Q: What does rev-vdW-DF2 give for BH3 adsorbed on B-precovered Ir(111) with 21.3 B atoms per nm² (1.03 nm² cell) (remark: this method missed its lab check on clean surfaces; the surface itself rearranges; the search may have missed a lower arrangement of the layer)?
A: The binding energy to the surface (negative if bound) is -2.26 eV and the weakening of adsorption relative to the clean surface (positive if weaker) is 0.52 eV.

Task: estimate the ωB97M-V//r²SCAN+rVV10 result for HfCp2Me2 adsorbed on Si(100)-(2×1), with one OH and one H on each dimer, and every OH on the same side of the row (coverage 0.85 per nm², intact) (remark: not checked against measurements).
Answer: ΔE_ads (negative means binding) -0.86 eV

Task: estimate the r²SCAN+rVV10 result for SbEt3 adsorbed on α-cristobalite SiO2(101) with 4.9 single silanols per nm² (coverage 0.61 per nm², intact) (remark: this method missed its lab check).
Answer: ΔE_ads (negative means binding) -0.67 eV

Q: What does rev-vdW-DF2 give for Ti(C6H6)2 adsorbed on Si-terminated C54-TiSi2(111) precovered with 15.4 Si per nm² (1.82 nm² cell) (remark: this method missed its lab check on clean surfaces; the surface itself rearranges; the layer is metastable)?
A: The binding energy to the surface (negative if bound) is -1.54 eV and the weakening of adsorption relative to the clean surface (positive if weaker) is -0.49 eV.

Task: estimate the HSE06-D3//r²SCAN+rVV10 result for atomic H adsorbed on fluorinated α-Al2O3(0001), with 15.3 bridging F per nm² (coverage 0.73 per nm²) (remark: not checked against measurements).
Answer: ΔE_ads (negative means binding) -0.03 eV and E_ads (vs. ½ H2) 2.23 eV

Q: What does vdW-DF2 give for adsorbed H atom on the bare (100) surface of TaC (coverage 0.78 per nm²) (remark: the same calculation in r2SCAN+rVV10 missed its lab check)?
A: The ΔE_ads (negative means binding) is -2.58 eV and the E_ads (vs. ½ H2) is -0.14 eV.

Task: estimate the r²SCAN+rVV10//rev-vdW-DF2 result for the BCl3 adsorbate on Rh(111) (remark: the same calculation in rev-vdW-DF2 missed its lab check; the slab's lower magnetic state isn't used).
Answer: binding energy to the surface (negative if bound) -1.76 eV and reaction energy to form it from the gases HCl, BH3 and H2 -4.18 eV

Task: estimate the rev-vdW-DF2//r²SCAN+rVV10 result for GaMe3 adsorbed on Ge(100)-(2×1), with one OH and one H on each dimer, and every OH on the same side of the row (coverage 0.78 per nm², intact) (remark: not checked against measurements; at best metastable, as a reacted form is lower in r2SCAN+rVV10).
Answer: ΔE_ads (negative means binding) -0.89 eV

Task: estimate the RPBE//rev-vdW-DF2 result for SiI3OH surface species on a Mo3Si(110) slab with silicon termination (remark: the same calculation in rev-vdW-DF2 missed its lab check).
Answer: binding energy to the surface (negative if bound) -0.75 eV and E_form using H2O, SiH4, HI and H2 gases as references -3.17 eV

Task: estimate the HSE06-D3//r²SCAN+rVV10 result for NH2 adsorbed on bare monoclinic HfO2(-111) (coverage 0.76 per nm², intact) (remark: not checked against measurements).
Answer: ΔE_ads (negative means binding) -1.25 eV

Q: What does rev-vdW-DF2//r²SCAN+rVV10 give for tBuNH2 adsorbed on β-Si3N4(0001) with 6.0 NH2 and 6.0 NH per nm² (coverage 0.67 per nm², intact) (remark: not checked against measurements)?
A: The ΔE_ads (negative means binding) is -0.43 eV.

Q: What does r²SCAN+rVV10 give for Al(NMe2)3 adsorbed on bare W(110) (coverage 0.88 per nm², intact) (remark: this method missed its lab check; counts from the monomer, though the vapour can be largely dimers)?
A: The ΔE_ads (negative means binding) is -3.80 eV.